Compound & Symmetry & Case & Theory & Remark & E − E(P3m1 order, 10% unlike pairs) [meV atom⁻¹] \\
\hline
tantalum niobium vanadium nitride (Ta2Nb3VN6) & No. 156 & P3m1 order with 5% unlike pairs & BLYP & doubtful: it includes the strain energy of another functional's geometry & 0.945 \\